First-principles data

ZrHfGe2O8 (Pmmm, No. 47) ((001) biaxial strain, ε∥ = +2%, ε⊥ = 0) was studied in PET-OMAD-S+D3(BJ) (machine-learned potential), where its E_strained − E_unstrained equals 15.42 meV/atom and its average in-plane normal stress (+ tensile, − compressive) equals 10.70 GPa.

Au4CeSi2 (Cmmm, No. 65) (-1.5% equibiaxial strain in (100)) was studied in SevenNet-l3i5 (machine-learned potential), where its E_strained − E_unstrained equals 2.936 meV/atom and its average in-plane normal stress (+ tensile, − compressive) equals -1.704 GPa.

Fe2LuO4 (C2/m, No. 12) (+1% equibiaxial strain in (001)) was studied in MACE-MPA-0 (machine-learned potential), where its E_strained − E_unstrained equals -4.111 meV/atom and its average in-plane normal stress (+ tensile, − compressive) equals 1.809 GPa.

Within PBE+D3(BJ), NaCl-type sodium bromide (+1.2% equibiaxial strain in (001)) is found to have an E_strained − E_unstrained of 1.220 meV/atom and an average in-plane normal stress (+ tensile, − compressive) of 0.638 GPa.

Within MACE-MPA-0 (machine-learned potential), Y5Si3C (P63/mcm) (+1.2% uniaxial strain along [1-100]) is found to have an E_strained − E_unstrained of 1.033 meV/atom and a longitudinal stress in uniaxial tension (+) or compression (−) of 1.245 GPa.

SnPb2S2Se (Imm2, No. 44) (-2% [100] uniaxial strain) was studied in DFT-LDA, where its E_strained − E_unstrained equals 2.238 meV/atom and its longitudinal stress in uniaxial tension (+) or compression (−) equals -1.433 GPa.

NbFeSb (niobium iron antimonide) (F-43m, No. 216) (under +2.25% shear between [001] and [110]) was studied in DFT (PBEsol), where its E_strained − E_unstrained equals 1.974 meV/atom and its σ_shear equals 1.643 GPa.

Ni4PtFe (P3m1, No. 156) (-1% equibiaxial strain in (0001)) was studied in EAM (force field), where its E_strained − E_unstrained equals 2.528 meV/atom and its average in-plane normal stress (+ tensile, − compressive) equals -3.603 GPa.

ZnMgO2 (Cm, No. 8) (+3% [001] uniaxial strain) was studied in r2SCAN meta-GGA (remark: doubtful: it includes the strain energy of another functional's geometry), where its E_strained − E_unstrained equals 7.766 meV/atom.

Within MACE-MPA-0 (machine-learned potential), CdSnO3 (cadmium metastannate) (C2/m, No. 12) (+1.6% equibiaxial strain in (100)) is found to have an E_strained − E_unstrained of 2.754 meV/atom and an average in-plane normal stress (+ tensile, − compressive) of 1.874 GPa.

Within PET-OMat-S (machine-learned potential), Ti2NBr (P-6m2, No. 187) ((0001) biaxial strain, ε∥ = +2%, ε⊥ = 0) is found to have an E_strained − E_unstrained of 11.07 meV/atom and an average in-plane normal stress (+ tensile, − compressive) of 6.138 GPa.

TiGeSi2O8 (Immm, No. 71) (+1% equibiaxial strain in (100)) was studied in MACE-MPA-0 (machine-learned potential), where its E_strained − E_unstrained equals 2.319 meV/atom and its average in-plane normal stress (+ tensile, − compressive) equals 4.013 GPa.